DFT results

TlAlF4 (P4/mbm) by G0W0 from r2SCAN -> calculated G₀W₀ gap 7.31 eV
ordered Ba1.5Sr0.5MgSi2O7 (Cm, No. 8) by G0W0 from r2SCAN -> calculated G₀W₀ gap 7.56 eV
AgMg2AlS4 (Pmn2_1, No. 31) by G0W0 from r2SCAN -> calculated G₀W₀ gap 4.32 eV
T2-MgAl2C2 (P-3m1) by G0W0 from r2SCAN -> calculated G₀W₀ gap 2.79 eV
ordered AlSb0.5As0.5 (P-4m2, No. 115) by G0W0 from r2SCAN -> calculated G₀W₀ gap 1.62 eV
pyrochlore yttrium dititanate (Fd-3m, No. 227) by G0W0 from r2SCAN -> calculated G₀W₀ gap 4.83 eV
Na3SnF7 (Cm, No. 8) by G0W0 from r2SCAN -> calculated G₀W₀ gap 9.58 eV
rubidium hexafluoroantimonate (RbSbF6) (R-3, No. 148) by G0W0 from r2SCAN -> calculated G₀W₀ gap 10.47 eV